DFT results

According to r2SCAN, As at the Σ19 (116)[1-10] symmetric tilt grain boundary in bcc Mo (substituting for Mo 0.8 Å from the boundary plane, one solute atom per 0.61 nm²) (remark: this method missed its lab check) has a solute segregation energy, referenced to a substitutional site in bulk Mo (negative values favour segregation) of -0.95 eV.

At the RPBE level, Zr at the Mo(110)/TiN(001) coincidence interface (solute coverage 1 atom per 0.84 nm², 12:10 coincidence cell, 26.2° rotation, TiN strained -1.9% and -4.1%) (remark: not checked against measurements; an idealized interface, with no sites tried inside the TiN) shows a minimum segregation energy over all sites, relative to a substitutional site in bulk Mo (negative if bound) of -0.77 eV.

According to r2SCAN, Si at the Mo/TaN coincidence phase boundary, (110) plane of Mo against the N-terminated (0001) plane of WC-type TaN (solute coverage 1 atom per 1.05 nm², 15:14 coincidence cell, 0.4° rotation, TaN strained 1.4% and -0.7%) (remark: not checked against measurements; an idealized interface, with no sites tried inside the TaN) has a minimum segregation energy over all sites, relative to a substitutional site in bulk Mo (negative if bound) of -0.29 eV.